PBEsol run on tetragonal (P42/nmc) HfO2 with Ce on 6.25% of the cation sites, clamped to the polar phase's (001) plane at -1% biaxial strain, in its own lowest orientation, one quasi-random Hf30Ce2O64 cell (remark: the same calculation in r2SCAN+rVV10 missed its lab check) finished: energy relative to the polar o-phase (Pca2_1) film = 59.8 meV per formula unit
HSE06-D3(BJ)//r2SCAN+rVV10 run on amorphous SiO2 with a surface OH density of 4.1 nm⁻², etch step (*O)2SiF2 + CF2(g) → (*O)SiF2-CF2-*O (CF2 inserting into the Si-O back bond; once the site has reacted with 1 HF), initial bonds (Å) of one Si at the site: F 1.57, F 1.58, O 1.59, O 1.61, bond broken: 1.61 Å, cell area: 1.45 nm² (remark: not checked against measurements; one patch of a glass that a learned potential made; one site of one small amorphous model; the surface is metastable, as it has a lower form) finished: adsorption energy ΔE_ads of the unreacted species (more negative = more strongly bound) = -0.35 eV, energy of reaction (infinitely separated reactants to product) = -0.97 eV, relative energy of the product at the best site found (separated reactants as zero) = -1.03 eV
transition-state theory on rev-vdW-DF2//r2SCAN+rVV10 run on clean tungsten (110) surface, reaction Hf(NMe2)4 → C8H23HfN4* + H* (by C-H scission; Hf(NMe2)4 = tetrakis(dimethylamido)hafnium) at a full inhibitor layer of isopropanol (bound by iPrOH → C3H7O* + ½ H2; 4.0 per nm²), less one molecule per cell,, 1.48 nm² supercell, gas pressure 10 Pa (remark: not checked against measurements; from a constrained structure, not a true saddle; with estimated vibrations) finished: Arrhenius activation energy E_a with the adsorbed state as initial state, T = 250 °C = 0.84 eV, decadic logarithm of the rate coefficient in s⁻¹ for reaction out of the adsorbed state at 250 °C = 0.5, log10(k_rev/s⁻¹) at 250 °C = 3.9, log10 of the reaction probability at 250 °C = -14.0
r2SCAN run on glassy Ga2O3, O atom (bonded to 4 Ga; 2.69 Å from the defect) at an O vacancy (charge 0; the missing O was bonded to 3 Ga; nearest metals Ga at 1.5 Å, Ga at 1.7 Å, Ga at 2.0 Å, Ga at 2.8 Å and Ga at 3.1 Å) (remark: such values missed their lab check; a learned potential made the glass) finished: electric quadrupole coupling constant C_Q of the O-17 nucleus = 2.95 MHz, EFG asymmetry parameter η = 0.44
transition-state theory on rev-vdW-DF2//r2SCAN+rVV10 run on bare monoclinic HfO2(-111), etch step CF4(g) → CF3 (on 1 O) + F (on 1 Hf) (CF4 breaking its C-F bond), 1.31 nm² cell (remark: not checked against measurements) finished: log10 of the gas-surface reaction rate per open site in s⁻¹ at 1 Torr and 25 °C, gas phase as the initial state = -25.1, log10 of the gas-surface reaction rate per open site in s⁻¹ at 1 Torr and 250 °C, gas phase as the initial state = -13.4, log10 of the gas-surface reaction rate per open site in s⁻¹ at 1 Torr and 600 °C, gas phase as the initial state = -6.9, log10(k/s⁻¹) from the adsorbed state at 25 °C = -18.2, log10(k/s⁻¹) from the adsorbed state at 250 °C = -5.1, log10(k/s⁻¹) from the adsorbed state at 600 °C = 1.9
PBE0-D3(BJ)//ωB97X-D3(BJ) run on the gas-phase ion-pair formation e⁻ + Ti(MeCp)F3 → TiF3⁻ + MeCp⁺ + e⁻ (remark: not checked against measurements; a ground state's spin is unsure) finished: thermodynamic threshold energy at 0 K = 10.07 eV
LC-ωPBE-D3(BJ)/SMD//B3LYP-D4 run on the aqueous cleavage of the Si-O bond of Si(OSiH3)2(OH)-OSiH3 (a cluster model of SiO2) by water (helped by ethylenediamine), 3 further explicit waters, etchant at 1 mol/L, associative path (remark: this method missed its lab check) finished: activation free energy at 25 °C (largest rise from the reactants or any earlier minimum) = 50.6 kJ/mol, per-bond log10 TST rate (rate in s⁻¹) for 1 M etchant at T = 25 °C = 3.9
HSE06 on r2SCAN geometries run on low-density amorphous InGaZnO4 (5.53 g/cm³), O atom (bonded to 1 In, 1 Ga and 1 Zn; 2.48 Å from the defect) at interstitial H (charge -1; as H on metal; nearest metals Ga at 1.7 Å, Ga at 2.0 Å, Zn at 2.9 Å, Ga at 2.9 Å and Ga at 3.4 Å) (remark: such values missed their lab check; a learned potential made the glass; usually not the lowest form at this charge; includes a lasting rearrangement of the glass) finished: electric quadrupole coupling constant C_Q of the O-17 nucleus = 4.22 MHz
optB88-vdW//rev-vdW-DF2 run on Al(CH3)2(a) + MoCl5(a) → Al(CH3)2Cl(a) + MoCl4(a) on a Mo(111) surface (remark: the same calculation in rev-vdW-DF2 missed its lab check; a lower minimum lies just before the saddle; no saddle was found on the path; further bonds break past the saddle; the top lies below the separated reactants or products) finished: energy barrier of the proposed pathway from the isolated adsorbed reactants = -0.14 eV
r2SCAN+rVV10 run on Ge(100)-(2×1), with one H on each dimer atom, reaction Ge2H6 → GeH3* + GeH3*, 1.28 nm² cell finished: length of the new Ge-Ge bond in the product (shorter of two) = 2.41 Å, length of the new Ge-Ge bond in the product (longer of two) = 2.42 Å
HSE06 on r2SCAN geometries run on SrTiO3 (Pm-3m), cubic perovskite structure, in shear on (001) along [110], other stresses relaxed (remark: the same calculation in r2SCAN missed its lab check; in r2SCAN the structure is unstable, or nearly so, even before it's strained; earlier instabilities weren't tested) finished: ideal shear strength τ_max (estimated at the strain where the r2SCAN stress peaks) = 32.9 GPa
r2SCAN run on monoclinic HfO2(001) between TaN(001) electrodes, O atom (bonded to 2 Hf at 2.05 to 2.12 Å and 2 Ta at 2.27 to 2.49 Å; 1.8 Å into the monoclinic HfO2(001) from the electrode's outer plane) in a stack (remark: one small model of the interface; the stack has a lower, rebuilt form) finished: O Bader charge (ground state) = -1.37 e, electron gain Δn at the core-hole site (bands within ~1 eV of E_F) = 0.01
r2SCAN ΔSCF on r2SCAN+rVV10 geometries run on (2×1)-reconstructed Si(100) surface with each dimer atom capped by one H, C atom (in C2H6N; bonded to 3 H and N; one of 2 alike) of reacted Sn(NMe2)4 (split into C6H18N3Sn (on Si) and C2H6N (on Si)), adsorbed at a surface density of 0.85 × 10¹⁴ per cm² (remark: not checked against measurements; other products may be lower) finished: C 1s CLS w.r.t. C coordinated to 3 H and 1 N in a free Sn(NMe2)4 molecule = -1.17 eV, initial-state contribution to ΔE_B(C 1s), referenced to the C site with one N and 3 H neighbors in Sn[N(CH3)2]4(g) = 0.41 eV, final-state (screening) part of the C 1s shift (relative to C bonded to 3 H and N in gaseous Sn(NMe2)4) = -1.58 eV
transition-state theory on r2SCAN+rVV10 (no better than guessing on published processes) run on bare Mo(110) surface versus the β-Si3N4(0001) surface with 6.0 OH per nm² and 6.0 NH per nm², initial uptake of MoCl5 with no inhibitor, 10 Pa precursor partial pressure (remark: this method missed its lab check on sticking probabilities; first steps on ideal surfaces, not a film's selectivity; the slab has a lower form; this approach missed its lab check on selectivity; uptake on Mo(110) may be too high; uptake on hydroxylated Si3N4 may be too high) finished: lg of the uptake rate on Mo(110) relative to that on hydroxylated Si3N4, at 400 °C = 4.8, lg of the uptake rate on Mo(110) relative to that on hydroxylated Si3N4, at 550 °C = 4.7
r2SCAN run on a-InGaO (In:Ga = 1:2), O atom (bonded to 1 In and 3 Ga; 2.64 Å from the defect) at an O vacancy holding one H (charge -1; as H on metal; the missing O was bonded to 1 In and 3 Ga; nearest metals In at 2.0 Å, Ga at 2.1 Å, Ga at 2.2 Å, Ga at 2.4 Å and Ga at 3.2 Å) (remark: such values missed their lab check; a learned potential made the glass; metals trap two of the electrons, and in HSE06 such forms are almost never as stable as charge +1) finished: electric quadrupole coupling constant C_Q of the O-17 nucleus = 4.03 MHz, EFG asymmetry parameter η = 0.49
HSE06-D3(BJ)//r2SCAN+rVV10 run on amorphous Al2O3 with 7.2 OH per nm², reaction O-H* + Hf(MeCp)2Me2 → O-Hf(MeCp)Me2* + MeCpH (Hf(MeCp)2Me2 = dimethylbis(methylcyclopentadienyl)hafnium), 2.22 nm² cell (remark: r2SCAN+rVV10 missed its lab check on barriers; includes a surface proton's move; one patch of a glass that a learned potential made; the slab has a lower form) finished: energy barrier with respect to the adsorbed state = 0.97 eV